Simulation summary

| Crystal | Symmetry | System | Theory | Softest optical mode frequency at q = 0 (negative if unstable) [cm⁻¹] |
|---|---|---|---|---|
| HfAsN | P4/nmm | - | PET-MAD-S 1.6 (machine-learned potential) | -156.8 |
| Au2CuSn | R3m, No. 160 | biaxially strained by -1.5% in the (10-10) plane, cell otherwise fixed | DFT (r2SCAN) | 81.43 |